{"formula": "amorphous In-Zn mixed oxide with a molar In-to-Zn ratio of 1:3", "case": "O atom (bonded to 4 Zn; 2.34 Å from the defect) at an O vacancy holding two H (charge +2; as one H on metal and a hydroxyl; the missing O was bonded to 1 In and 3 Zn; nearest metals In at 1.9 Å, Zn at 2.2 Å, Zn at 2.2 Å, Zn at 2.3 Å and In at 3.3 Å)", "xc": "DFT-r2SCAN", "remark": "such values missed their lab check; a learned potential made the glass", "¹⁷O NMR quadrupolar coupling parameter C_Q [MHz]": -2.05, "quadrupole asymmetry parameter η": 0.69}